Calculated properties

compound  space group  system  theory  remark  result
Cu  Fm-3m  interstitial N, most stable site, N next to 6 Cu  DFT-r2SCAN  -  lowest of the three local vibrational mode energies of N (host atoms fixed) 64 meV; N vibrational energy ħω (middle of three modes, frozen host lattice) 64 meV; vibrational quantum hν of N in a rigid host (stiffest of three modes) 64 meV
vacancy-compensated Mn-doped Pca2₁ HfO$_{2}$, Mn on 9.38% of cation sites and vacancies on 4.69% of O sites  -  stress-free, one quasi-random Hf29Mn3O61 cell  r2SCAN+rVV10  not checked against measurements; the polar phase is strongly distorted  tr(ε$_{∞}$)/3 4.67
amorphous In-Zn oxide (In:Zn = 1:3)  -  O atom (neighbours Zn at 1.93 Å (which has 3 O), Zn at 2.02 Å (4 O), Zn at 2.05 Å (4 O), In at 2.09 Å (5 O); 2.41 Å from the defect) at interstitial H (charge 0; as H on metal; nearest metals Zn at 1.7 Å, Zn at 1.8 Å, Zn at 2.5 Å, Zn at 2.8 Å and Zn at 2.8 Å)  DFT-r2SCAN  a learned potential made the glass; the structure isn't a minimum in HSE06; this form is never the stable one in HSE06  isotropic hyperfine interaction constant of the ¹⁷O nucleus -16.6 MHz; ¹⁷O hyperfine tensor eigenvalue closest to zero -3.9 MHz; intermediate-magnitude principal value of the ¹⁷O hyperfine tensor -4.0 MHz; largest-magnitude principal component of the oxygen-17 hyperfine interaction -41.9 MHz
gas-phase DI channel e⁻ + MoO(OH)$_{2}$ → 2e⁻ + Mo(OH)$_{2}$⁺ + O  -  -  r2SCAN-D4//ωB97X-D3(BJ)  not checked against measurements; a ground state's spin is unsure  thermochemical threshold E$_{th}$(0 K) 13.85 eV
Mo (110), bare  -  tetrakis(dimethylamido)hafnium adsorbed on a full inhibitor layer of aniline (bound by aniline → C6H6N* + ½ H2; 2.6 per nm²), 1.54 nm² cell  optB88-vdW//r2SCAN+rVV10  not checked against measurements  energy change on adsorption of the intact molecule (negative if bound) -1.03 eV
SiH$_{3}$N(C(CH$_{3}$)(NCH(CH$_{3}$)$_{2}$))(CH(CH$_{3}$)$_{2}$)/Co(0001) adsorption system  -  -  optB88-vdW//rev-vdW-DF2  the same calculation in rev-vdW-DF2 missed its lab check on binding energies; some starts fell apart, so it may be short-lived  Gibbs adsorption energy within the harmonic approximation at 200 °C and 10 Pa 0.62 eV; Gibbs adsorption energy within the harmonic approximation at 300 °C and 10 Pa 0.90 eV; Gibbs adsorption energy within the harmonic approximation at 400 °C and 10 Pa 1.17 eV
reaction Ir(acac)(CO)2* + O* → Ir(CO)2* + CH3C(O)2CHC(CH3)O* on Ir(111)  -  acac: acetylacetonate  optB88-vdW//rev-vdW-DF2  the same calculation in rev-vdW-DF2 missed its lab check; the path may rise further; only an estimate, as no saddle converged  activation barrier with respect to the separately adsorbed reactants 1.96 eV
isolated Ru adatom on Mg(0001)  -  -  transition-state theory on r2SCAN+rVV10  this method missed its lab check on barriers; the adatom is metastable, as it's lower once it enters or rearranges the surface; functionals disagree on its spin; only a scale, as the barrier is under 3 kT  jump rate per path along the easiest diffusion direction at 250 °C 1.3e+11 s⁻¹; jump rate per path along the easiest diffusion direction at 400 °C 2.5e+11 s⁻¹
α-quartz SiO2  P3221  vacancy of O next to a vacancy of O, charge +1, spin 1/2, about C1 symmetry, nucleus: Si with 3 O at 1.62 to 1.64 Å and 1 Si at 2.41 Å, 2.41 Å from the atom with the most spin  DFT-HSE06  this charge is never the stable one; the isotropic part lacks core polarization  eigenvalue of A(²⁹Si) closest to zero -271 MHz; median-magnitude eigenvalue of A(²⁹Si) -273 MHz; silicon-29 hyperfine interaction along the principal axis of strongest coupling -313 MHz
amorphous InGaZnO4 of low density (4.75 g/cm³)  -  O atom (bonded to 1 In, 1 Ga and 1 Zn; 2.93 Å from the defect) at an O vacancy holding one H (charge -1; as H on metal; the missing O was bonded to 2 In, 1 Ga and 1 Zn; nearest metals Zn at 2.1 Å, Ga at 2.2 Å, In at 2.6 Å, Ga at 3.2 Å and In at 3.2 Å)  HSE06 on r2SCAN geometries  such values missed their lab check; a learned potential made the glass; it may ionize in a larger cell; metals trap two of the electrons, and in HSE06 such forms are almost never as stable as charge +1; includes a lasting rearrangement of the glass  C_Q(¹⁷O) 4.42 MHz
β-ZrF$_{4}$ ($\bar{1}$11) facet  -  reaction Zr(CH3)4* → Zr vacancy + Zr(CH3)4(g) at a top Zr atom (originally bonded to 6 F), 1.80 nm² cell  RPBE//r2SCAN+rVV10  not checked against measurements  E$_{des}$ of the etch product -0.50 eV
gas-phase dissociation Sb(OMe)3⁻ → Sb(OMe)2 + OCH3⁻  -  -  ωB97M-V//ωB97X-D3(BJ)  not checked against measurements  dissociation energy D_0 1.95 eV